Calculated properties

crystal & symmetry & system & method & remark & result \\
\hline
a Si dangling bond (backed by three Si) with added H near the interface of HfSiO4 on Si(001) & - & 0.6 Å into the Si from interface 2, the lower (001) face of Si against HfSiO4 & HSE06 hybrid DFT & one site in one model; a lower structure may be missing; this method missed its lab check & binding energy (positive if bound) relative to a free H atom (charge 0 before and after) 3.45 eV; binding energy (positive if bound) relative to a free H atom (Fermi level at the VBM of Si) 3.36 eV; binding energy (positive if bound) relative to a free H atom (Fermi level at mid-gap of Si) 3.45 eV; binding energy (positive if bound) relative to a free H atom (Fermi level at the CBM of Si) 3.18 eV \\
α-cristobalite SiO$_{2}$(101) slab with 4.9 single Si–OH groups per square nanometer of surface & - & reaction O-Zr(NMe2)3* + N2H4 → O-Zr(NMe2)2(NHNH2)* + HNMe2 (co-reactant's ligand exchange; following O-H* + Zr(NMe2)4 → O-Zr(NMe2)3* + HNMe2; the grafted Zr is bonded to one O and one OH of the surface), slab area 1.63 nm² per cell & r²SCAN+rVV10 & other bonds change too; the starting surface has a lower form & zero-point correction to the reaction energy (from the separated reactants to the separated products) 0.03 eV \\
La- and Ta-codoped o-HfO$_{2}$ (Pca2₁), La at 6.25% and Ta at 6.25% of the cation sublattice & - & Hf$_{28}$La$_{2}$Ta$_{2}$O$_{64}$ SQS (one configuration), (001) film strained biaxially by +2%, collective polarization reversal, anions crossing the cation planes, Pbcm-mediated & DFT-LDA & not checked against measurements & switching barrier 153.3 meV per formula unit; energy of the reversed state relative to the start, with the dopants left in place -0.3 meV per formula unit; spontaneous polarization (half the charge switched along c) 69.8 μC/cm² \\
rutile GeO2 & P42/mnm & vacancy of Ge, net spin 1 μB at charge -3 and 0 μB at charge -4 & r²SCAN + one-dimensional multiphonon theory with HSE06 coupling & from an extrapolated curve; other routes probably dominate; such values missed their lab check badly, and real capture can be far faster & direct multiphonon capture cross-section at 300 K (hole capture at charge -4) 5.6e-16 cm² \\
amorphous phase of In-Ga-Zn-O with 3:1:2 cation stoichiometry & - & Ga atom (neighbours O at 1.87, 1.92, 1.96 and 2.02 Å; H at 1.73 Å; nearest metal In at 3.03 Å; 1.73 Å from the defect) at interstitial H (charge -1; as H on metal; nearest metals Ga at 1.7 Å, In at 1.9 Å, In at 2.3 Å, Zn at 3.2 Å and Ga at 3.5 Å) & LAK on r²SCAN geometries & such values missed their lab check; a learned potential made the glass; usually not the lowest form at this charge & quadrupole coupling C_Q of ⁷¹Ga 12.2 MHz; field-gradient asymmetry η 0.76 \\
gas-phase dissociative ionization e⁻ + ZnCl(NMe2) → ZnCl + NMe2⁺ (rearranged) + 2 e⁻ & - & - & CCSD(T)//ωB97X-D3(BJ) & not checked against measurements & thermochemical threshold energy at 0 K 8.82 eV \\
rhombohedral LaAlO3 & R-3c & Mn on Al's site, in its lowest form at each charge & r2SCAN meta-GGA & rough, as the host's stress is far from linear; the supercell may bias an open shell's anisotropy; not checked against measurements & slope of the formation energy with tensile biaxial strain in the (001) plane (charge +1, Fermi level at the valence band top) -26 meV/%; slope of the formation energy with tensile strain under uniaxial stress along [100] (charge +1, Fermi level at the valence band top) -6 meV/% \\
neutral Si–N hydrolysis of SiF$_{3}$-NHSiF$_{3}$ (Si3N4 cluster model) in water & - & model with 3 extra explicit waters, reacting associatively in pure water & LC-ωPBE-D3(BJ)/SMD//B3LYP-D4 & this method missed its lab check & Gibbs energy of the reactant complex relative to the separated reactants (25 °C) 15.6 kJ/mol; Gibbs energy of the first transition state relative to the separated reactants (Si-O forms, 25 °C) 26.0 kJ/mol; Gibbs energy of the first intermediate relative to the separated reactants (adduct, 25 °C) -16.5 kJ/mol; Gibbs energy of the second intermediate relative to the separated reactants (adduct, 25 °C) -21.2 kJ/mol; Gibbs energy of the third transition state relative to the separated reactants (2 H transfers, 25 °C) 10.8 kJ/mol; Gibbs energy of the third intermediate relative to the separated reactants (adduct, 25 °C) -9.7 kJ/mol \\
amorphous phase of In-Ga-Zn-O with 2:1:1 cation stoichiometry & - & In atom (bonded to 6 O; 2.68 Å from the defect) at an O vacancy holding two H (charge +2; as one H on metal and a hydroxyl; the missing O was bonded to 1 In, 2 Ga and 1 Zn; nearest metals Ga at 1.7 Å, Zn at 2.0 Å, In at 2.2 Å, Ga at 2.9 Å and In at 3.8 Å) & HSE06 on r²SCAN geometries & such values missed their lab check, which had only other elements; a learned potential made the glass & quadrupole coupling C_Q of ¹¹⁵In -207 MHz \\
C2/m β-Ga$_{2}$O$_{3}$ as a free-standing (001) film of 6 cation layers & - & planes indexed in a 12.2 × 3.0 × 5.8 Å lattice, strained by -2% along both in-plane axes, bare surfaces & r²SCAN+rVV10 & not checked against measurements & surface energy (mean of both faces, relative to the equally strained crystal) 1.88 J/m²; energy relative to the bulk β (C2/m) phase without strain 369.8 meV per cation \\
silicon carbodiimide nitride (Si$_{2}$CN$_{4}$) & Aea2 & Sb on the C site (Sb$_{\mathrm{C}}$) & r²SCAN with HSE06 band edges + a polaron self-interaction correction & the host's gap may be too narrow; this method missed its lab check & transition level above valence band (0/-1) 2.39 eV; transition level below conduction band (0/-1) 3.39 eV \\
interstitial H near the interface of Hf0.5Zr0.5O2/SiO2 on Si(001) & - & 2.1 Å into the amorphous SiO2 from interface 2, the first interface of SiO2 with Hf0.5Zr0.5O2, bonded to 1 O at charge +1, bonded to 1 Hf at charge -1 & TASK & one site in one model; one charge is only metastable; not converged with the cell's size; the same calculation in HSE06 missed its lab check & transition level above valence band of Si (+1/-1) -0.21 eV \\
amorphous InGaO_x (In/Ga = 1/5) & - & Ga atom (bonded to 4 O; to 5 O without the defect; 2.13 Å from the defect) at an O vacancy holding two H (charge +2; as one H on metal and a hydroxyl; the missing O was bonded to 3 Ga; nearest metals Ga at 1.8 Å, Ga at 2.1 Å, Ga at 2.1 Å, Ga at 3.1 Å and Ga at 3.6 Å) & LAK on r²SCAN geometries & such values missed their lab check; a learned potential made the glass & quadrupole coupling C_Q of ⁷¹Ga 38.2 MHz \\
nickel (Ni) & Fm-3m & interstitial I atom (I$_{\mathrm{i}}$), ferromagnetic, preferred site, I reference: I2(g) & PBEsol on rescaled RPBE geometries & not checked against measurements; the lowest interstitial has a host atom off its site, which may take a high barrier to reach; in the undisturbed crystal it would dissolve less, bind to vacancies more strongly and perhaps move faster; the small cell strains the interstitial, raising its energy & solution energy (without zero-point energy) 6.58 eV; solution energy (with zero-point energy from RPBE) 6.60 eV \\
atomic H adsorbed on Al/Ni-terminated NiAl(110) precovered with 3.0 Me-amd per nm² & - & 1.64 nm² cell, Me-amd: N,N'-dimethylacetamidinate & RPBE//rev-vdW-DF2 & the same calculation in rev-vdW-DF2 missed its lab check on clean surfaces; the clean surface's cell may differ in width & change in adsorption energy from the clean surface (positive if weaker) -0.06 eV \\
amorphous InGaO_x (In/Ga = 1/2) & - & Ga atom (bonded to 5 O; 3.34 Å from the defect) at interstitial H (charge -1; as a hydroxyl; nearest metals Ga at 2.4 Å, Ga at 2.5 Å, Ga at 2.7 Å, Ga at 2.8 Å and In at 3.2 Å) & HSE06 on r²SCAN geometries & such values missed their lab check; a learned potential made the glass; it may ionize in a larger cell; metals trap two of the electrons, and in HSE06 such forms are almost never as stable as charge +1 & quadrupole coupling C_Q of ⁷¹Ga -12.7 MHz \\